{"compound": "B6P", "space_group": "Cmce", "method": "DFT (r2SCAN)", "volumetric mass density [g/cm³]": 2.49, "energy relative to competing phases [meV atom⁻¹]": -94, "cohesive energy Ec [eV/atom]": 6.12, "experiment": "B6P (boron carbide type, R-3m): density = 2.597 g/cm³ (300 K, X-ray)"}
{"compound": "tetragonal YTa₃N₆", "space_group": "I4/mmm", "method": "DFT (r2SCAN)", "magnetic moment [Bohr magnetons per atom]": 0.0}
{"compound": "Si2ON2", "space_group": "Cmc21", "method": "r2SCANh", "ΔHf [eV/atom]": -1.9, "experiment": "formation enthalpy = -925 kJ/mol, or -1.917 eV/atom (sinoite, 298.15 K)"}
{"compound": "Ga6AlAs7", "space_group": "I-4m2", "method": "DFT (r2SCAN)", "volumetric mass density [g/cm³]": 5.05, "energy relative to competing phases [meV atom⁻¹]": 1, "cohesive energy Ec [eV/atom]": 3.39}